Calculated properties

When the complex formed by interstitial Li and substitutional N on the O site in quartz (SiO2) (#154) (net spin 1 μB at charge +1 and 0 μB at charge 0) is calculated with hybrid DFT (HSE06) (remark: such barriers missed their lab check, and real ones can be far lower), the classical capture barrier from the configuration-coordinate curves (hole capture at charge 0) is 0.23 eV and the Marcus capture barrier (hole capture at charge 0) is 0.18 eV.